DFT results

rev-vdW-DF2 gives one Sn atom filling a single Nb vacancy 3.3 Å beneath the Si-terminated (10-12) facet of NbSi2 (remark: this method missed its lab check on pure metals; metastable, as a structure with a displaced host atom lies lower) a substitution energy referenced to solid α-Sn and solid Nb of 4.09 eV and a ΔE_seg (this site minus the equivalent site at 4.1 Å depth) of -0.42 eV. HSEsol gives a defect pair of a chlorine-on-oxygen substitution and interstitial hydrogen in red copper oxide (Cu2O) (space group Pn-3m, #224) (charge-state-specific ground-state geometry) (remark: the supercell may bias an open shell's anisotropy; not checked against measurements) a biaxial strain coefficient of the defect formation energy ((001) plane, tensile positive), lowest value over all orientations, charge state -1, Fermi energy at the valence-band edge of -4 meV/%, a (dE_f/dε_∥)_max over orientations, (001) biaxial strain, tension positive, q = -1, EF = E_VBM of 18 meV/%, a strain derivative of the defect formation energy for uniaxial stress along [110] (tensile strain positive), charge state -1, EF at the VBM, minimum over defect orientations of -45 meV/% and a maximum strain derivative of the defect formation energy over orientations, uniaxial tension along [110], charge state -1, Fermi level at the VBM of 56 meV/%. r2SCAN meta-GGA gives a Zn atom (bonded to 4 O at 1.93 to 2.01 Å) in non-crystalline In-Zn oxide of metal composition In:Zn = 2:1 (sample 1, generated by quenching, no defect introduced) (remark: such values missed their lab check; a learned potential made the glass; the sign means little, as η is near 1) a nuclear quadrupole coupling constant C_Q of ⁶⁷Zn of -18.2 MHz and an electric-field-gradient (EFG) asymmetry η of 0.91. r²SCAN+rVV10 on rescaled rev-vdW-DF2 geometries gives B in place of one Ta atom in the top plane of the Ta(110) surface (B relaxes off the site) (remark: the same calculation in rev-vdW-DF2 missed its lab check on pure metals) a ΔE for host + BH3(g) → host with B in place of one Ta + 3/2 H2(g) + Ta(s) of -0.48 eV and a ΔE_seg (this site minus the equivalent site at 4.6 Å depth) of -1.25 eV.